| Crystal | Space group | System | Method | Remark | Result |
|---|---|---|---|---|---|
| epsilon-FeSi | - | uniaxial strain ε = -4.5% along [111] | SevenNet-0 (machine-learned potential) | - | minimum optical phonon frequency ω$_{min}$ at the Γ point (imaginary modes negative) 98.97 cm⁻¹ |
| orthorhombic Ba$_{2}$TiSnO$_{6}$ | Pmm2 | uniaxial strain ε = +1.6% along [001] | PBE | - | CBM effective mass 0.37 m0 |
| cubic ordered Sn$_{0.625}$Ge$_{0.375}$ | P-43m | - | PBE | doubtful | average DOS within approximately ±0.2 eV of the Fermi level 0.077 states/eV per atom |
| Cd2SeTe | P3m1 | - | PBEsol+D3(BJ) | - | computed direct band gap 0.328 eV |